{"compound": "3R-NbS2", "space_group": "R3m, No. 160", "system": "2D slab, number of layers: 1", "method": "rev-vdW-DF2", "workfunction [eV]": 6.25}
{"compound": "CoNiB2", "space_group": "Amm2", "system": "(010) surface, 4.3 Å film", "method": "DFT (PBEsol)", "D(E) averaged from about 0.2 eV below to about 0.2 eV above E_F [states/eV per atom]": 0.636}
{"compound": "monoclinic Nb5Se2S2", "space_group": "C2/m, No. 12", "system": "(001) face, d_slab = 13.8 Å", "method": "WC", "workfunction [eV]": 3.43}
{"compound": "orthorhombic IrRuNi2Cu4Al8", "space_group": "Immm, No. 71", "method": "SevenNet-0 (machine-learned potential)", "ΔH_f [eV atom⁻¹]": -0.54}
{"compound": "tetragonal barium titanium niobium oxide (Ba2TiNbO6)", "space_group": "P4/mmm, No. 123", "system": "neutral Ba self-interstitial, 30-atom supercell", "method": "revPBE", "D(E) averaged from about 0.4 eV below to about 0.4 eV above E_F [states/eV per atom]": 0.230}
{"compound": "1T-SnSe2", "system": "2D slab, number of layers: 1", "method": "MS2", "electron band mass [m0]": 0.33}
{"compound": "trigonal zirconium vanadium nitride (Zr2VN3)", "space_group": "P-3m1, No. 164", "system": "(10-10) face, d_slab = 8.1 Å", "method": "DFT (PBEsol)", "remark": "doubtful", "surface energy per unit area [J/m^2]": 2.56}
{"compound": "VGe3", "space_group": "Pm-3n", "method": "DFT (PBEsol)", "a-axis length [Å]": 5.019}
{"compound": "cubic manganese sulfide (MnS2)", "space_group": "Fd-3m, No. 227", "method": "DFT (PBEsol)", "total magnetic moment per atom [μB/atom]": 0.94}
{"compound": "cubic ordered Si0.75Ge0.25C", "space_group": "P-43m, No. 215", "method": "DFT (PBE)", "volume [Å³ per atom]": 10.9}
{"compound": "brucite-type H2MnO2", "system": "2D slab, 2-layer-thick film", "method": "LDA+U", "remark": "not the ground state", "ionization potential (IP) [eV]": 2.58}
{"compound": "Al2AsSb", "space_group": "P1", "system": "neutral As-on-Sb antisite (site 3 of 3), 24-atom cell", "method": "DFT (PBEsol)", "mean outward relaxation of the nearest neighbours around the defect [Å]": -0.123, "maximum host-atom displacement [Å]": 0.127}